DFT results

We ran HSE06 on titanium substituting for hafnium complexed with indium substituting for hafnium (TiHf–InHf) in m-hafnium oxide (charge 0, spin 1/2, about C1 symmetry, nucleus: In with 7 O at 2.10 to 2.40 Å, part of the defect, 2.34 Å from the atom with the most spin) (remark: a lower, rearranged state exists; the isotropic part lacks core polarization) and found that its principal ¹¹⁵In hyperfine value (smallest in size) is -34.9 MHz, its principal ¹¹⁵In hyperfine value (middle in size) is -35.9 MHz and its principal ¹¹⁵In hyperfine value (largest in size) is -38.3 MHz.
When lithium substituting for zinc complexed with hafnium substituting for indium (LiZn–HfIn) in IGZO (InGaZnO4) (P2/m, #10) (Ga and Zn ordered in rows, charge +1, spin 1/2, on the In site with 6 O at a mean 2.19 Å, about C1 symmetry, nucleus: In with 6 O at 2.16 to 2.23 Å, 4.63 Å from the atom with the most spin) is calculated with HSE06 (remark: the isotropic part lacks core polarization), the principal ¹¹⁵In hyperfine value (smallest in size) is -11.8 MHz, the principal ¹¹⁵In hyperfine value (middle in size) is -13.1 MHz and the principal ¹¹⁵In hyperfine value (largest in size) is -13.2 MHz.